Simulation summary

compound, space group, system, functional, remark, result
gas-phase ligand-exchange reaction SiH2I2 + Al(CH3)2Cl → SiHClI2 + AlH(CH3)2, -, -, CCSD(T)//ωB97X-D3(BJ), "not checked against measurements; the saddle lies below the separated products; its basis overbinds saddles with such heavy atoms, so the barrier is probably too low", "ΔH‡ (298 K, singlet path, vs. separated reactants) 78.0 kJ/mol"
Si(100)-(2×1)-H with singly H-terminated dimer atoms, -, "reaction Si-H* + NiCp2 → Si-Ni(C5H5)* + CpH (ligand exchange on a hydrogen-ended surface), A = 1.18 nm² per surface cell", r²SCAN+rVV10, not checked against measurements, "E_ads before reaction (negative = bound) -0.49 eV; reaction energy from separated reactants to separated products -0.03 eV; ΔE_rxn from the separated reactants to the adsorbed products, prior to desorption 0.01 eV"
clean Ag(111) surface after uptake of 6.9 Br atoms/nm², -, "reaction HBr(g) → Br(surface) + 1/2 H2(g), surface area of 0.86 nm² per cell", RPBE//r²SCAN+rVV10, "r2SCAN+rVV10 missed its lab check; a rebuilt layer, which a real surface needn't reach", average reaction energy from zero to this coverage -0.42 eV
rutile titanium(IV) oxide, P4_2/mnm, "Pt_{Ti}, spin state with total moment 1 μB for defect charge -1 and 0 μB for defect charge -2", HISS, the spin is unsure; depends on the cell's size; this method missed its lab check, trap level E_t − E_v (-/2-) 3.93 eV; trap depth E_c − E_t (-/2-) 0.23 eV
reaction Hf(CH3O)(MeCp)2(CH3)* → Hf(CH3O)(MeCp)(CH3)* + (MeCp)* on Si-terminated HfSi(210) (axes b < c < a), -, -, rev-vdW-DF2, this method puts whole depositions too far uphill, "surface reaction energy ΔE, each adsorbate in its own cell -1.18 eV"
β-Ga2O3, C2/m, "Ni on Ga's site, octahedral Ga site, charge +1", PBEsol, -, Ni self-force constant along the softest principal axis 26.7 eV/Å²; intermediate principal value of the onsite force-constant tensor Φ_ii of the nickel atom 31.2 eV/Å²; on-site force constant of Ni along the stiffest direction 31.3 eV/Å²
Int-1 in the solution-phase oxidation of the Al-N bond in the AlN model AlCl2(H2O)-NH2 by Br2 in water, -, "3 further explicit waters, etchant at 1 mol/L, multistep oxidation; at this point: with the bond whole and no new group other than water on the metal", B3LYP-D4/C-PCM, -, aluminum–nitrogen separation along the bond to the leaving group 2.020 Å
rock-salt magnesium monoxide, -, "Hg_{Mg}, spin state with total moment 1 μB for defect charge -1 and 0 μB for defect charge -2", DD-r²SCAN, -, trap level E_t − E_v (-/2-) 7.09 eV; trap depth E_c − E_t (-/2-) 1.54 eV
amorphous In-Zn oxide (In:Zn = 1:2), -, "O atom (bonded to 1 In and 3 Zn; 2.98 Å from the defect) at an O vacancy holding one H (charge +1; as H on metal; the missing O was bonded to 2 In and 2 Zn; nearest metals Zn at 2.0 Å, In at 2.1 Å, Zn at 2.1 Å, In at 2.5 Å and Zn at 2.9 Å)", LAK on r²SCAN geometries, such values missed their lab check; a learned potential made the glass, oxygen-17 quadrupolar coupling C_Q 3.39 MHz
rutile germanium(IV) oxide, P4_2/mnm, "Cu_{Ge}, charge +1, spin 2, about C2v symmetry, nucleus: O with 2 Ge at 1.86 Å and 1 Cu at 1.94 Å, 1.94 Å from the atom with the most spin, mean of 2 alike", r²SCAN on HSE06 geometries, not a gapped ground state in this method; in a test radical the isotropic part was over 25% off the all-electron value, isotropic ¹⁷O HFCC -21.5 MHz; ¹⁷O dipolar hyperfine coupling T (A∥ = a_iso + 2T) -4.87 MHz
a-In-Ga-O (cation ratio In:Ga = 1:1), -, "In atom (with a share of the trapped electrons; neighbours O at 2.14, 2.22, 2.23, 2.25 and 2.42 Å; nearest metal Ga at 2.64 Å; 2.36 Å from the defect) at an O vacancy holding one H (charge -1; as H on metal; the missing O was bonded to 3 In and 1 Ga; nearest metals Ga at 1.5 Å, In at 2.4 Å, In at 2.4 Å, In at 2.5 Å and Ga at 3.6 Å)", LAK ΔSCF on r²SCAN geometries, "not checked against measurements; a learned potential made the glass; it may ionize in a larger cell; metals trap two of the electrons, and in HSE06 such forms are almost never as stable as charge +1; without the cell's charged background, about 0.2 eV higher per unit of positive charge", XPS chemical shift ΔE_b of the In 3d level relative to its mean in the defect-free film -0.48 eV
"N* on GaAs(110) (1 OH per top-layer Ga, 1 H per top-layer As)", -, "coverage 0.74 per nm², reacted: NH (with H from the surface, on As and Ga)", HSE06-D3//r²SCAN+rVV10, "not checked against measurements; the surface is metastable, as it has a lower form; other products may be lower", reactive adsorption energy from the gas (negative if exothermic) -3.78 eV
a-In-Ga-O (cation ratio In:Ga = 2:1), -, "O atom (bonded to 3 In and 1 Ga; 3.07 Å from the defect) at interstitial H (charge -1; as H on metal; nearest metals Ga at 1.8 Å, In at 1.9 Å, Ga at 2.5 Å, Ga at 2.9 Å and Ga at 3.1 Å)", r²SCAN, such values missed their lab check; a learned potential made the glass; usually not the lowest form at this charge, oxygen-17 quadrupolar coupling C_Q 4.40 MHz; EFG asymmetry parameter η 0.39
MoO2Cl2 on Si-terminated Mo3Si(110) with 17.7 preadsorbed Si atoms per nm², -, in-plane cell area 1.35 nm², r²SCAN+rVV10//rev-vdW-DF2, "the same calculation in rev-vdW-DF2 missed its lab check on clean surfaces; the surface itself rearranges; the layer rearranges into a higher form than its reference, and a lower one may exist; an adsorbed state may be short-lived; it may split as it lands; the search may have missed a lower arrangement of the layer", change in adsorption energy relative to the clean surface (positive = weaker binding) 0.29 eV
Q³ α-cristobalite SiO2(101) surface (4.9 SiOH nm⁻²), -, "band of the Hf-Cl stretch of Cl bonded to Hf (one mode per cell) at the reacting site after the step O-HfCl3* + H2 → O-HfHCl2* + HCl (earlier: HfCl4 binds at O-H and loses Cl as HCl), in-plane cell area of 1.6 nm²", HSE06-D3(BJ), such values missed their lab check in r2SCAN+rVV10; the product may have lower forms, harmonic frequency ω 381 cm^-1
Mo atom dissolved interstitially in amorphous TiSi2O6, -, "defect charge +1, E_F at mid-gap, mean over cells (lowest-energy site in each)", PBEsol on r²SCAN geometries, not checked against measurements; a learned potential made the glass, solution energy relative to bulk Mo 1.64 eV; solution energy referenced to the isolated Mo atom -5.47 eV